Simulation summary

With PBEsol, we obtain for Cu2Zn3Ca (P6/mmm, #191) (remark: doubtful) an alloy formation enthalpy from the P6/mmm parent compounds CaZn5 and CaCu5 of -33.77 meV atom⁻¹.